Q: What does HSE12 give for Cd4TeSe2S (Cm) (remark: doubtful: it includes the strain energy of another functional's geometry)?
A: The mixing energy relative to Cd2SeS and Cd2TeSe in the Pmc21 structure is 14.68 meV atom⁻¹.